HISS gives the O interstitial near the interface between HfO2/SiO2 and Si0.75Ge0.25(001) strained to Si (0.0 Å into the Si0.75Ge0.25 from interface 1, the upper (001) face of Si0.75Ge0.25 against SiO2, bonded to 2 Si at charge 0, bonded to 2 Si at charge -2, Fermi level at the VBM of Si0.75Ge0.25, against O2 molecules) (remark: one site in one model; its rebonding leaves an atom further out short of a bond; not checked against measurements) a formation energy (charge -2) of 0.57 eV.
DFT-LDA gives 2D PbTe (monolayer, SnS prototype) (relaxed from a polar start) (remark: not checked against measurements; it has no polar well) a valence band maximum relative to the vacuum above of -4.593 eV and a conduction band minimum relative to the vacuum above of -3.524 eV.